Q: What does ωB97M-V//r²SCAN+rVV10 give for the ligand transfer F* + PCl3 → Cl* + PFCl2, which hands Cl to a top Si atom (originally bonded to 3 O and 1 F) on α-cristobalite SiO2(101) with an F coverage of 4.9 nm⁻² (simulation cell with a 1.63 nm² cross-section parallel to the surface) (remark: r2SCAN+rVV10 missed its lab check on barriers)?
A: The E(TS) − E(adsorbed state) is 2.24 eV, the TS energy relative to separated reactants is 1.87 eV, the reverse barrier height referenced to the adsorbed products is 1.95 eV and the overall activation energy with desorption included, taken as the largest climb from any state to a later one is 2.24 eV.